DFT results

We ran transition-state theory on optB88-vdW//r2SCAN+rVV10 on the reaction Ru(tmm)(CO)3 → C7H5O3Ru* + H* (by C-H scission; Ru(tmm)(CO)3 = tricarbonyl(trimethylenemethane)ruthenium) at a full inhibitor layer of phenol (bound by phenol → C6H5O* + ½ H2; 2.5 per nm²) on bare Ru(0001) slab (1.57 nm² supercell, gas pressure 10 Pa) (remark: not checked against measurements; assumes that the H is carried off; with estimated vibrations) and found that its log10 of the net rate per site in s⁻¹, ignoring competing reactions (150 °C) is -21.8, its log10 of the net rate per site in s⁻¹, ignoring competing reactions (250 °C) is -17.9 and its log10 of the net rate per site in s⁻¹, ignoring competing reactions (350 °C) is -15.2. We ran transition-state theory on rev-vdW-DF2//r2SCAN+rVV10 on the reaction O-H* + HfCl4 → O-HfCl3* + HCl at a full inhibitor layer of CF3C2H4SH (bound by CF3C2H4SH + OH* → C3H4SF3* + H2O; 3.3 per nm²), less one molecule per cell, on amorphous HfO₂ with 6.7 OH per 100 Å² of surface (1.19 nm² supercell, gas pressure 10 Pa) (remark: not checked against measurements; one patch of a glass that a learned potential made; with estimated vibrations) and found that its log10 of the net rate per site in s⁻¹, ignoring competing reactions (150 °C) is 3.6, its log10 of the net rate per site in s⁻¹, ignoring competing reactions (250 °C) is 4.0 and its log10 of the net rate per site in s⁻¹, ignoring competing reactions (350 °C) is 3.7. When the reaction Mo(PhEt)2 → Mo(PhEt)* + PhEt (Mo(PhEt)2 = bis(ethylbenzene)molybdenum) on F/NH-terminated amorphous Si₃N₄ (4.3 F nm⁻², 4.3 NH nm⁻²) (1.16 nm² supercell, gas pressure 10 Pa) is calculated with transition-state theory on rev-vdW-DF2//r2SCAN+rVV10 (remark: this method missed its lab check on sticking probabilities; a lower path may exist; a structure isn't fully relaxed; an upper limit; crowded by its periodic images; from a constrained structure, not a true saddle; its edge-sharing tetrahedra may be unusually reactive; one patch of a glass that a learned potential made; the slab has a lower form; with estimated vibrations), the log10 of the net rate per site in s⁻¹, ignoring competing reactions (150 °C) is -17.8, the log10 of the net rate per site in s⁻¹, ignoring competing reactions (250 °C) is -15.0, the log10 of the net rate per site in s⁻¹, ignoring competing reactions (350 °C) is -13.0 and the log10 of the net rate per site in s⁻¹, ignoring competing reactions (450 °C) is -11.6. When the reaction Ru(cymene)(chd·H)* + H2 → RuH(cymene)* + chd·H2 on amorphous SiO2 with 4.1 OH per nm², carrying the product of O-H* + Ru(cymene)(chd) → O-Ru(cymene)(chd·H)* (1.45 nm² cell, gas at 10 Pa) is calculated with transition-state theory on HSE06-D3(BJ)//r2SCAN+rVV10 (remark: not checked against measurements; a higher saddle may lie on the way; a lower path may exist; a structure isn't fully relaxed; one patch of a glass that a learned potential made; the precursor's own reaction is doubtful; the slab has a lower form; with estimated vibrations), the log10 of the net rate per site in s⁻¹, ignoring competing reactions (150 °C) is -11.4, the log10 of the net rate per site in s⁻¹, ignoring competing reactions (250 °C) is -8.7, the log10 of the net rate per site in s⁻¹, ignoring competing reactions (350 °C) is -6.9 and the log10 of the net rate per site in s⁻¹, ignoring competing reactions (450 °C) is -5.5. When the reaction Mo(CO)6 → Mo(CO)6* (between the inhibitors) at a full inhibitor layer of iodoethane (bound by EtI → C2H5* + I*; 2.6 per nm²), less one molecule per cell, on bare Mo(110) slab (1.54 nm² supercell, gas pressure 10 Pa) is calculated with transition-state theory on optB88-vdW//r2SCAN+rVV10 (remark: not checked against measurements; from a constrained structure, not a true saddle; the inhibitors move aside, over an unknown barrier; the top is only an upper limit; the top may be a constrained point on the way into the layer; with estimated vibrations), the log10 of the net rate per site in s⁻¹, ignoring competing reactions (150 °C) is 4.2, the log10 of the net rate per site in s⁻¹, ignoring competing reactions (250 °C) is 4.2 and the log10 of the net rate per site in s⁻¹, ignoring competing reactions (350 °C) is 4.1. When the reaction Mo(NMe2)4 → C8H23MoN4* + H* (by C-H scission; Mo(NMe2)4 = tetrakis(dimethylamido)molybdenum) at a full inhibitor layer of butanethiol (bound by BuSH → C4H9S* + ½ H2; 6.1 per nm²), less one molecule per cell, on bare W(110) slab (1.48 nm² supercell, gas pressure 10 Pa) is calculated with transition-state theory on r2SCAN+rVV10 (remark: not checked against measurements; from a constrained structure, not a true saddle; the final products' energy is unknown; the reference layer relaxed to a lower form; with estimated vibrations), the log10 of the net rate per site in s⁻¹, ignoring competing reactions (150 °C) is -47.4, the log10 of the net rate per site in s⁻¹, ignoring competing reactions (250 °C) is -39.5 and the log10 of the net rate per site in s⁻¹, ignoring competing reactions (350 °C) is -34.1. We ran transition-state theory on optB88-vdW//r2SCAN+rVV10 on the reaction [C4H9S]* + Mo(CO)6 → [C4H9S]Mo(CO)5* + CO at a full inhibitor layer of butanethiol (bound by BuSH → C4H9S* + ½ H2; 5.6 per nm²) on TiN (100), bare (1.78 nm² supercell, gas pressure 10 Pa) (remark: not checked against measurements; from a constrained structure, not a true saddle; its electronic state is in doubt; the final products' energy is unknown; the reference layer relaxed to a lower form; with estimated vibrations) and found that its log10 of the net rate per site in s⁻¹, ignoring competing reactions (150 °C) is -59.1, its log10 of the net rate per site in s⁻¹, ignoring competing reactions (250 °C) is -48.2 and its log10 of the net rate per site in s⁻¹, ignoring competing reactions (350 °C) is -40.7. When the reaction [C8H18O3P]H* + MoCl5 → [C8H18O3P]MoCl4* + HCl at a full inhibitor layer of octylphosphonic acid (bound by OctPO3H2 → OctPO3H2*; 4.5 per nm²) on amorphous Al2O3 with 7.2 OH per nm² (1.11 nm² cell, gas at 10 Pa) is calculated with transition-state theory on HSE06-D3(BJ)//r2SCAN+rVV10 (remark: not checked against measurements; a chelated product may be lower; from a constrained structure, not a true saddle; one patch of a glass that a learned potential made; the reference layer relaxed to a lower form; the slab has a lower form; with estimated vibrations), the log10 of the net rate per site in s⁻¹, ignoring competing reactions (250 °C) is -24.7, the log10 of the net rate per site in s⁻¹, ignoring competing reactions (400 °C) is -19.7 and the log10 of the net rate per site in s⁻¹, ignoring competing reactions (550 °C) is -16.5. We ran transition-state theory on optB88-vdW//r2SCAN+rVV10 on the reaction O-H* + Ru(EtCp)2 → O-Ru(EtCp)* + EtCpH (Ru(EtCp)2 = bis(ethylcyclopentadienyl)ruthenium) at a full inhibitor layer of (dimethylamino)trimethylsilane (bound by SiMe3(NMe2) + H* → SiC3H9* + C2H7N; 2.3 per nm²) on hydroxylated rutile SnO₂(110) carrying 4.7 terminal OH per nm² and 4.7 bridging OH per nm² (1.29 nm² supercell, gas pressure 10 Pa) (remark: not checked against measurements; from a constrained structure, not a true saddle; its electronic state is in doubt; sensitive to the slab's thickness; the final products' energy is unknown; with estimated vibrations) and found that its log10 of the net rate per site in s⁻¹, ignoring competing reactions (150 °C) is -58.3, its log10 of the net rate per site in s⁻¹, ignoring competing reactions (250 °C) is -47.2 and its log10 of the net rate per site in s⁻¹, ignoring competing reactions (350 °C) is -39.6. We ran transition-state theory on rev-vdW-DF2//r2SCAN+rVV10 on the reaction MoCl5 → MoCl4* + Cl* (opening one of the surface's Si-Ge bonds) on Si₀.₅Ge₀.₅(100)-(2×1) with the dangling bond of each dimer atom saturated by one H (1.22 nm² supercell, gas pressure 10 Pa) (remark: this method missed its lab check on sticking probabilities; a higher saddle may lie on the way; its electronic state is in doubt; one random arrangement of the alloy; other bonds change too; the product can fall back, so it assumes a further step that takes 1 s; with estimated vibrations) and found that its log10 of the net rate per site in s⁻¹, ignoring competing reactions (150 °C) is -3.5, its log10 of the net rate per site in s⁻¹, ignoring competing reactions (250 °C) is -3.2, its log10 of the net rate per site in s⁻¹, ignoring competing reactions (350 °C) is -4.6 and its log10 of the net rate per site in s⁻¹, ignoring competing reactions (450 °C) is -5.8. We ran transition-state theory on rev-vdW-DF2//r2SCAN+rVV10 on the reaction O-H* + Hf(MeCp)2Me(OMe) → O-Hf(MeCp)2(OMe)* + CH4 (Hf(MeCp)2Me(OMe) = methoxo(methyl)bis(methylcyclopentadienyl)hafnium) on 4H-SiC(0001) with each outermost Si atom capped by a single OH (0.98 nm² supercell, gas pressure 10 Pa) (remark: this method missed its lab check on sticking probabilities; on the hexagonally stacked one of this polytype's two terraces; the saddle may be that of another motion) and found that its log10 of the net rate per site in s⁻¹, ignoring competing reactions (150 °C) is -11.4, its log10 of the net rate per site in s⁻¹, ignoring competing reactions (250 °C) is -10.1, its log10 of the net rate per site in s⁻¹, ignoring competing reactions (350 °C) is -9.2 and its log10 of the net rate per site in s⁻¹, ignoring competing reactions (450 °C) is -8.5. When the reaction C6H5S* + H2O → PhSH + OH* at a full inhibitor layer of benzenethiol (bound by PhSH → C6H5S* + ½ H2; 5.4 per nm²) on bare Cu(111) (1.48 nm² cell, gas at 10 Pa) is calculated with transition-state theory on rev-vdW-DF2//r2SCAN+rVV10 (remark: r2SCAN+rVV10 missed its lab check on layers' densities and losses; includes a rearrangement of the surface; the loss may only thin the layer), the log10 of the net rate per site in s⁻¹, ignoring competing reactions (150 °C) is -6.8, the log10 of the net rate per site in s⁻¹, ignoring competing reactions (250 °C) is -5.2, the log10 of the net rate per site in s⁻¹, ignoring competing reactions (350 °C) is -4.1 and the log10 of the net rate per site in s⁻¹, ignoring competing reactions (450 °C) is -3.3. We ran transition-state theory on r2SCAN+rVV10 on the reaction O-H* + Ru(EtCp)2 → O-Ru(EtCp)* + EtCpH (Ru(EtCp)2 = bis(ethylcyclopentadienyl)ruthenium) at a full inhibitor layer of pyridine (bound by pyridine → C5H4N* + H*; 2.0 per nm²) on amorphous MoO₃ with an OH density of 4.1 nm⁻², as a model of native Mo oxide (1.46 nm² supercell, gas pressure 10 Pa) (remark: not checked against measurements; a higher saddle may lie on the way; a structure isn't fully relaxed; no saddle was found; one patch of a glass that a learned potential made; the products lie above the transition state; with estimated vibrations) and found that its log10 of the net rate per site in s⁻¹, ignoring competing reactions (150 °C) is -10.9, its log10 of the net rate per site in s⁻¹, ignoring competing reactions (250 °C) is -8.0 and its log10 of the net rate per site in s⁻¹, ignoring competing reactions (350 °C) is -6.0. When the reaction MoO2Cl2 → MoOCl2* + O* at a full inhibitor layer of pyridine (bound by pyridine → C5H4N* + ½ H2; 5.2 per nm²) on bare cubic-phase TaN(100) with a distortion (1.54 nm² supercell, gas pressure 10 Pa) is calculated with transition-state theory on r2SCAN+rVV10 (remark: not checked against measurements; the adsorbed precursor is ionized, so this holds only at about one per cell; the ideal slab's distortion is peculiar to this cell; the product can fall back, so it assumes a further step that takes 1 s; the reference layer relaxed to a lower form; with estimated vibrations), the log10 of the net rate per site in s⁻¹, ignoring competing reactions (250 °C) is -7.7, the log10 of the net rate per site in s⁻¹, ignoring competing reactions (400 °C) is -7.0 and the log10 of the net rate per site in s⁻¹, ignoring competing reactions (550 °C) is -8.3.